Crystal	Case	Method	Remark	Result
amorphous gallium-zinc oxide (1:2 Ga:Zn)	Zn atom (bonded to 4 O at 1.91 to 2.12 Å) (the lower in coupling of 2 such), pristine structure from quench run 7	DFT (r2SCAN)	such values missed their lab check; a learned potential made the glass	quadrupole coupling C_Q of ⁶⁷Zn -24.3 MHz; field-gradient asymmetry η 0.85
amorphous indium-zinc oxide (1:2 In:Zn)	Zn atom (bonded to 4 O; 3.00 Å from the defect) at an O vacancy with two H 4.1 and 4.2 Å away (charge 0; as two H on metals; the missing O was bonded to 4 In; the metals nearest to the vacant site are In at 2.3 Å, In at 2.6 Å, In at 2.6 Å, In at 2.8 Å and Zn at 3.0 Å)	DFT (r2SCAN)	such values missed their lab check; a learned potential made the glass	quadrupole coupling C_Q of ⁶⁷Zn 17.2 MHz; field-gradient asymmetry η 0.07
amorphous 5:1:6 indium-gallium-zinc oxide	Zn atom (bonded to 4 O; 3.34 Å from the defect) at an O vacancy (charge 0; the missing O was bonded to 1 In and 2 Zn; nearest metals In at 1.3 Å, Zn at 1.7 Å, Zn at 2.7 Å, Zn at 2.8 Å and Zn at 3.2 Å)	DFT (r2SCAN)	such values missed their lab check; a learned potential made the glass; includes a lasting rearrangement of the glass	quadrupole coupling C_Q of ⁶⁷Zn 31.7 MHz; field-gradient asymmetry η 0.28
amorphous In-Zn oxide (In:Zn = 2:1)	Zn atom (bonded to 6 O; to 5 O without the defect; 2.62 Å from the defect) at interstitial H (charge -1; as a hydroxyl; nearest metals Zn at 2.4 Å, Zn at 2.5 Å, Zn at 2.5 Å, Zn at 2.6 Å and In at 3.0 Å)	LAK on r2SCAN geometries	such values missed their lab check; a learned potential made the glass; it may ionize in a larger cell; metals trap two of the electrons, and in HSE06 such forms are almost never as stable as charge +1	quadrupole coupling C_Q of ⁶⁷Zn -15.6 MHz
amorphous Ga-Zn oxide (Ga:Zn = 1:5)	Zn atom (bonded to 4 O; 3.91 Å from the defect) at interstitial H (charge -1; as H on metal; nearest metals Zn at 1.6 Å, Zn at 1.7 Å, Zn at 2.4 Å, Zn at 2.4 Å and Zn at 3.0 Å)	LAK on r2SCAN geometries	such values missed their lab check; a learned potential made the glass; usually not the lowest form at this charge	quadrupole coupling C_Q of ⁶⁷Zn 26.7 MHz
amorphous In-Ga-Zn oxide (In:Ga:Zn = 3:2:1)	Zn atom (bonded to 4 O; 3.19 Å from the defect) at interstitial H (charge -1; as H on metal; nearest metals In at 1.8 Å, In at 1.9 Å, Ga at 2.9 Å, Ga at 3.0 Å and Ga at 3.1 Å)	HSE06 on r2SCAN geometries	such values missed their lab check; a learned potential made the glass; usually not the lowest form at this charge; includes a lasting rearrangement of the glass; the sign means little, as η is near 1	quadrupole coupling C_Q of ⁶⁷Zn 19.0 MHz
amorphous indium-zinc oxide (5:1 In:Zn)	Zn atom (bonded to 4 O; 2.65 Å from the defect) at an O vacancy (charge 0; the missing O was bonded to 2 In and 2 Zn; nearest metals In at 1.6 Å, Zn at 1.9 Å, In at 2.2 Å, Zn at 2.7 Å and In at 3.8 Å)	DFT (r2SCAN)	such values missed their lab check; a learned potential made the glass; it may ionize in a larger cell	quadrupole coupling C_Q of ⁶⁷Zn 36.6 MHz; field-gradient asymmetry η 0.84
amorphous Ga-Zn oxide (Ga:Zn = 1:1)	Zn atom (bonded to 4 O; 3.78 Å from the defect) at an O vacancy (charge +2; the missing O was bonded to 2 Ga and 1 Zn; nearest metals Ga at 3.0 Å, Zn at 3.0 Å, Ga at 3.0 Å, Ga at 3.0 Å and Ga at 3.7 Å)	DFT (r2SCAN)	such values missed their lab check; a learned potential made the glass; includes a lasting rearrangement of the glass	quadrupole coupling C_Q of ⁶⁷Zn 13.7 MHz; field-gradient asymmetry η 0.15
amorphous In-Ga-Zn oxide (In:Ga:Zn = 1:3:6)	Zn atom (bonded to 4 O; 2.33 Å from the defect) at interstitial H (charge +1; as a hydroxyl; nearest metals Zn at 2.3 Å, Zn at 2.4 Å, Ga at 2.5 Å, Zn at 2.6 Å and Ga at 2.7 Å)	HSE06 on r2SCAN geometries	such values missed their lab check; a learned potential made the glass	quadrupole coupling C_Q of ⁶⁷Zn 17.1 MHz
amorphous indium-zinc oxide (1:3 In:Zn)	Zn atom (bonded to 5 O; to 4 O without the defect; 3.38 Å from the defect) at interstitial H (charge -1; as H on metal; nearest metals Zn at 1.7 Å, In at 1.9 Å, Zn at 2.2 Å, In at 2.5 Å and Zn at 2.9 Å)	HSE06 on r2SCAN geometries	such values missed their lab check; a learned potential made the glass; usually not the lowest form at this charge	quadrupole coupling C_Q of ⁶⁷Zn 24.6 MHz
amorphous In-Zn oxide (In:Zn = 1:1)	Zn atom (bonded to 4 O; 2.66 Å from the defect) at interstitial H (charge -1; as a hydroxyl; nearest metals Zn at 2.5 Å, Zn at 2.6 Å, Zn at 2.7 Å, In at 2.9 Å and Zn at 3.2 Å)	HSE06 on r2SCAN geometries	such values missed their lab check; a learned potential made the glass; it may ionize in a larger cell; metals trap two of the electrons, and in HSE06 such forms are almost never as stable as charge +1; the sign means little, as η is near 1	quadrupole coupling C_Q of ⁶⁷Zn 14.9 MHz
amorphous 1:1:2 indium-gallium-zinc oxide	Zn atom (bonded to 5 O; 2.92 Å from the defect) at an O vacancy holding one H (charge +1; as H on metal; the missing O was bonded to 1 In, 1 Ga and 2 Zn; nearest metals Ga at 1.8 Å, Zn at 2.2 Å, In at 2.5 Å, Zn at 2.9 Å and Ga at 3.2 Å)	HSE06 on r2SCAN geometries	such values missed their lab check; a learned potential made the glass	quadrupole coupling C_Q of ⁶⁷Zn 16.3 MHz